| crystal | system | method | remark | initial-state O 1s core-level binding energy shift relative to the O average in the defect-free film [eV] | initial-state O 1s core-level shift (CLS) from the same atom's binding energy in the pristine structure [eV] |
|---|---|---|---|---|---|
| amorphous In-Ga-Zn oxide (In:Ga:Zn = 3:2:1) | O atom (bonded to 2 In and 2 Zn; 3.62 Å from the defect) at interstitial H (charge +1; as a hydroxyl; nearest metals In at 2.4 Å, In at 2.6 Å, Ga at 3.0 Å, In at 3.1 Å and In at 3.3 Å) | DFT-r2SCAN | not checked against measurements; a learned potential made the glass; without the cell's charged background, about 0.2 eV higher per unit of positive charge; with the core hole its sign may differ | -0.06 | 0.04 |
| gallium zinc oxide (amorphous, 2 Ga per 1 Zn) | O atom (bonded to 2 Ga and 1 Zn; 2.98 Å from the defect) at an O vacancy (charge +2; the missing O was bonded to 2 Ga and 1 Zn; nearest metals Zn at 1.9 Å, Ga at 1.9 Å, Ga at 3.0 Å, Zn at 3.3 Å and Ga at 3.5 Å) | DFT-r2SCAN | not checked against measurements; a learned potential made the glass; without the cell's charged background, about 0.2 eV higher per unit of positive charge; with the core hole its sign may differ | 0.21 | 0.46 |